ordered PbTi₀.₅Zr₀.₅O₃ (space group P4mm)
functional: SevenNet-0 (machine-learned potential)
volume: 14.4 Å3/atom